Tl₅KCl₆ (C2/m) by r2SCAN+rVV10 => electron density of states mass 0.90 m_e, effective density of conduction states at 300 K 2.1e+19 per cm³, distance to the next conduction band 0.82 eV, hole mass 0.80 m_e, hole density of states mass 1.6 m_e, effective density of valence states at 300 K 5.1e+19 per cm³
ordered Ta₂.₅Nb₂.₅Mo (C2/m) by r²SCAN => width of hyperbolic range 0.00 eV, mean interband ε2 from 800 to 2500 nm 27
Rh₄Pd₃SrO₁₂ (Im3̄) by r²SCAN => mean Bader charge (Sr) 1.62 e, mean Bader charge (Pd) 1.13 e, mean Bader charge (Rh) 1.56 e, mean Bader charge (O) -0.94 e
Ba₃SiO₈PH (C2) by r²SCAN => electrons per atom (filled shells, P 3p) 1.0, band centre from the valence band top (filled shells, P 3p) -4.64 eV, electrons per atom (filled shells, O 2p) 5.2, band centre from the valence band top (filled shells, O 2p) -2.14 eV